The step edge parallel to [1-12] between (110) terraces of copper (Fm-3m) (unreconstructed, one layer high, from the vicinal (11 9 -1) surface with terraces 10.3 Å wide, mean over the Cu atoms with 11 neighbours within 3.03 Å) was studied in PBEsol, where its z − z_bulk (z along the outward normal of the vicinal surface) equals 0.04 angstrom, its mean bond-length relaxation (d − d_bulk)/d_bulk equals -0.4 % and its occupied d-band center relative to the Fermi level equals -2.81 eV.

The open ledge with line direction [1-100] on the (0001)-oriented surface of ruthenium (P6_3/mmc) (unreconstructed, one layer high, from the vicinal (11-28) surface with terraces 5.4 Å wide, mean of two alternating steps, mean over the Ru atoms with 10 neighbours within 3.15 Å) was studied in PBEsol, where its z − z_bulk (z along the outward normal of the vicinal surface) equals 0.01 angstrom, its mean bond-length relaxation (d − d_bulk)/d_bulk equals -0.3 % and its occupied d-band center relative to the Fermi level equals -2.90 eV.

Within r2SCAN, the (110) face of silicon (Fd-3m) (19.2 Å slab, relaxed in the 1×1 cell, cut between atomic planes 1.92 Å apart, for the Si atom 0.70 Å below the outermost atom) is found to have an outward displacement from the ideal bulk position of -0.51 angstrom, a displacement parallel to the surface from the ideal bulk site of 0.39 angstrom, a Bader charge of -0.28 e and a minimum Si-Si distance of 2.303 angstrom.

The (100) surface of TaC (Fm-3m) (15.6 Å slab, relaxed in the 1×1 cell, cut between atomic planes 2.23 Å apart, with Ta and C outermost on both sides, for the C atom 2.24 Å below the outermost atom) was studied in r2SCAN, where its outward displacement from the ideal bulk position equals 0.03 angstrom, its displacement parallel to the surface from the ideal bulk site equals 0.00 angstrom, its Bader charge equals -1.95 e and its nearest C–Ta separation equals 2.05 angstrom.

The step edge parallel to [1-10] between (110) terraces of nickel monoaluminide (Pm-3m) (unreconstructed, one layer high, from the vicinal (3 3 -1) surface with terraces 8.6 Å wide, lowest-energy edge termination in PBEsol at midway chemical potentials, whose least coordinated atom is Al with 7 neighbours, with 0.5 more Al atoms per period than the crystal and its terraces would have, mean over the Al atoms with 10 neighbours within 2.98 Å) was studied in PBEsol, where its z − z_bulk (z along the outward normal of the vicinal surface) equals 0.11 angstrom and its mean bond-length relaxation (d − d_bulk)/d_bulk equals 0.9 %.

Within PBEsol, the step edge parallel to [1-10] between (110) terraces of tantalum (Im-3m) (unreconstructed, one layer high, from the vicinal (3 3 -2) surface with terraces 4.9 Å wide, for the Ta atom with 7 neighbours within 3.41 Å) is found to have a z − z_bulk (z along the outward normal of the vicinal surface) of -0.33 angstrom, a mean bond-length relaxation (d − d_bulk)/d_bulk of -4.8 % and an occupied d-band center relative to the Fermi level of -1.44 eV.

Within PBEsol, the step edge parallel to [1-11] between (110) terraces of niobium (Im-3m) (unreconstructed, one layer high, from the vicinal (6 5 -1) surface with terraces 14.8 Å wide, mean over the Nb atoms with 10 neighbours within 3.41 Å) is found to have a z − z_bulk (z along the outward normal of the vicinal surface) of -0.08 angstrom, a mean bond-length relaxation (d − d_bulk)/d_bulk of -1.1 % and an occupied d-band center relative to the Fermi level of -1.50 eV.

Within PBEsol, the open ledge with line direction [11-2] on the (111)-oriented surface of iridium (Fm-3m) (unreconstructed, one layer high, from the vicinal (354) surface with terraces 10.8 Å wide, for the Ir atom with 11 neighbours within 3.25 Å) is found to have a z − z_bulk (z along the outward normal of the vicinal surface) of 0.05 angstrom, a mean bond-length relaxation (d − d_bulk)/d_bulk of -0.1 % and an occupied d-band center relative to the Fermi level of -3.61 eV.